F/Al(111) at a coverage of 1.2 atoms/nm², recoil ejection of F from the surface, kick along the outward normal to the F atom, which has 1 F-Al bond to the surface and is outermost, 0.83 nm² cell at 0 K, one trajectory after a recoil of 6.61 eV
functional: r2SCAN molecular dynamics
remark: the fragment may still share charge with the slab where its flight was stopped
atomic-sphere magnetic moment of the F at t = 6.83 fs: 0.00 μ_B
atomic-sphere magnetic moment of the F at t = 14.77 fs: 0.00 μ_B
atomic-sphere magnetic moment of the F at t = 22.49 fs: 0.00 μ_B
atomic-sphere magnetic moment of the F at t = 33.21 fs: 0.35 μ_B
atomic-sphere magnetic moment of the F at t = 45.52 fs: 0.37 μ_B
atomic-sphere magnetic moment of the F at t = 56.68 fs: 0.42 μ_B